First-principles data

## AlRuTaV (F-43m, cubic)
r2SCAN with spin–orbit coupling results
spin magnetisation: 0.58 T

## H2K3NO3Ti (P-1, triclinic)
DFT-r2SCAN results
nearest neighbours (N–H): 1.02 Å
nearest neighbours (Ti–O): 1.79 Å
nearest neighbours (K–O): 2.65 Å

## La2Pd2Si3 (Cmcm)
DFT-r2SCAN results
nearest neighbours (Si–Si): 2.39 Å
nearest neighbours (Pd–Si): 2.56 Å
nearest neighbours (La–Si): 3.09 Å

## CuRuSc4 (P4/mmm, tetragonal)
DFT-r2SCAN results
mean Bader charge (Sc): 1.20 e
mean Bader charge (Ru): -2.46 e
mean Bader charge (Cu): -2.34 e

## Li2ScNpF8 (C2)
DFT-r2SCAN results
magnetisation: 0.33 T

## MnRu5V4 (P4/mmm, tetragonal)
DFT-r2SCAN results
permittivity at 633 nm (ε1): 13
permittivity at 633 nm (ε2): 40

## As3V4 (C2/m, monoclinic)
DFT-r2SCAN results
mean Bader charge (V): 0.99 e
mean Bader charge (As): -1.32 e

## Cu3La2Pd4 (Cmce, orthorhombic)
DFT-r2SCAN results
unscreened plasma energy of free electrons: 2.98 eV
least unscreened plasma energy over polarisations: 2.93 eV
lowest plasmon: 9.57 eV
sunlight absorbed by an opaque piece: 45 %
daylight through a 10 nm film: 24 %
width of hyperbolic range: 0.00 eV

## B2 ScZn (Pm-3m, cubic)
DFT-r2SCAN results
interband ε2 (0.5 eV): 1.3
interband ε2 (0.75 eV): 1.1
interband ε2 (1 eV): 3.7
interband ε2 (1.25 eV): 16
interband ε2 (1.5 eV): 22
interband ε2 (2 eV): 17

## AgGaZn2 (R3m, rhombohedral)
DFT-r2SCAN results
permittivity at 633 nm (ε1): -24
permittivity at 633 nm (ε2): 27

## Ge5Ir3Nd2 (Ibam, orthorhombic)
DFT-r2SCAN results
mean Bader basin volume (Nd): 18.8 Å³
mean Bader basin volume (Ir): 22.1 Å³
mean Bader basin volume (Ge): 16.2 Å³

## Ag3Ni3PdO8 (C2/m)
DFT-HSE06 results
calculated band gap: 0.64 eV

## Np2AsH2S (P-3m1)
DFT-r2SCAN results
states at Fermi level with spin-orbit coupling: 0.87 per eV per atom

## AgCuF8Ni2 (Cmmm, orthorhombic)
r2SCAN+U results
site moments (Ag): -0.56 μB
site moments (Cu): -0.83 μB
site moments (Ni): 1.72 μB

## F6Rb2Te (I4/m, tetragonal)
DFT-r2SCAN results
calculated band gap: 4.59 eV

## PtGe (P63/mmc)
DFT-r2SCAN results
mean Bader basin volume (Pt): 19.9 Å³
mean Bader basin volume (Ge): 14.4 Å³

## C10H11ClN2OS (P-1, triclinic)
r2SCAN+rVV10 shifted to the HSE06 gap results
onset of direct absorption at 1 per μm: 4.11 eV
calculated onset above band gap: 0.09 eV
onset of direct absorption at 10 per μm: 4.55 eV
direct absorption at 589 nm: 0.00 per μm
efficiency of an ideal solar cell 0.5 μm thick by direct absorption: 0.0 %

## Co2CrGe (P4/mmm, tetragonal)
DFT-r2SCAN results
field gradient Vzz (Co): 3.81 ×10²¹ V/m²
field gradient's asymmetry (Co): 0.39
quadrupole coupling size (Co): 38.7 MHz
highest NQR line (Co): 8.16 MHz
field gradient Vzz (Cr): -1.43 ×10²¹ V/m²
field gradient's asymmetry (Cr): 0.00

## filled skutterudite BaP12Ru4
DFT-r2SCAN results
formation energy: -0.67 eV per atom

## NReTc2 (P-6m2, hexagonal)
DFT-r2SCAN results
electrons per atom (filled shells, Re 5d): 5.8
band centre from the Fermi level (filled shells, Re 5d): -3.21 eV
electrons per atom (filled shells, Tc 4d): 5.8
band centre from the Fermi level (filled shells, Tc 4d): -3.35 eV
electrons per atom (filled shells, N 2p): 4.0
band centre from the Fermi level (filled shells, N 2p): -6.27 eV

## Pu3Rb4ScSe8 (R-3m, rhombohedral)
r2SCAN+rVV10 results
magnetisation: 0.36 T

## BaO2Rb2 (P2_1/c, monoclinic)
r2SCAN+rVV10 shifted to the HSE06 gap results
refractive index at long wavelengths: 1.81
electronic permittivity: 3.29
refractive index at 589 nm: 1.87
birefringence at long wavelengths: 0.049
birefringence at 589 nm: 0.058
Abbe number: 19

## La5Pd5Pt2 (C2/m, monoclinic)
DFT-r2SCAN results
nearest neighbours (Pd–Pt): 2.74 Å
nearest neighbours (Pd–Pd): 2.76 Å
nearest neighbours (La–Pd): 2.93 Å
nearest neighbours (La–Pt): 3.02 Å

## Ba2LaO6Re (Fm-3m, cubic)
DFT-r2SCAN results
absorption of a small sphere in water (400 to 700 nm): 0.39 μm²/μm³
absorption of a small sphere in water (700 to 1350 nm): 0.75 μm²/μm³

## Ge2S2Te (Cc, monoclinic)
r2SCAN with spin–orbit coupling results
valence spin splitting: 38 meV
valence spin splitting coefficient α: 0.35 eV Å
conduction spin splitting: 100 meV
conduction spin splitting coefficient α: 0.52 eV Å

## HfSe4Zr (C2/m, monoclinic)
r2SCAN+rVV10 results
quadrupole coupling size (Zr): 8.48 MHz
highest NQR line (Zr): 2.54 MHz

## MnNiP2 (Pmn21)
DFT-r2SCAN results
plasma frequency: 2.87 eV
rms Fermi velocity: 2.84 ×10⁵ m/s
resistivity times mean free path: 17.9 ×10⁻¹⁶ Ω m²
lowest plasma frequency: 2.38 eV
highest plasma frequency: 3.41 eV
resistivity times mean free path along best axis: 13.9 ×10⁻¹⁶ Ω m²

## BCuF5 (P4/n, tetragonal)
DFT-r2SCAN results
gap slope with pressure: 19.9 meV/GPa
calculated gap slope with log volume: -0.93 eV
calculated least direct gap slope with log volume: -0.45 eV
log moment slope with log volume: 0.05
hydrostatic bulk modulus: 46.5 GPa

## Cl6I2K3Ta (C2/m, monoclinic)
r2SCAN+rVV10 results
band centre from the valence band top (filled shells, Cl 3p): -3.25 eV

## AgIn4Mg3 (C2/m, monoclinic)
DFT-r2SCAN results
reflectance (450 nm): 85 %
reflectance (550 nm): 85 %
reflectance (633 nm): 84 %
reflectance (650 nm): 84 %

## V2PdGa (P4/mmm)
DFT-r2SCAN results
interband ε2 (3 eV): 19
interband ε2 (5 eV): 8.8

## La3Li2Pb4 (C2/m, monoclinic)
DFT-r2SCAN results
colour CIELAB (L*): 75
colour CIELAB (a*): 1
colour CIELAB (b*): -2
colour CIELAB (C*): 3